Simulation summary

[HSE06 ΔSCF on r2SCAN+rVV10 geometries] a-InGaZnO4 functionalized with OH at 6.9 groups/nm², surface Zn atom (bonded to 4 O; 3.5 Å below the adsorbate-free surface's top heavy atom; one of 2 alike) beside reacted AlEt3 (split into C4H10Al (on O) and C2H5 (on Ga)), areal coverage of 0.86 per square nanometer (remark: its lab check passed, but had no case like this; one small patch, and a learned potential made the glass; the surface is metastable, as it has a lower form; its calibration, in a metal, may not carry over; other products may be lower): Zn 2p3/2 BE (vs. E_vac of the adsorbate-free surface, one-point calibration to experiment) = 1026.21 eV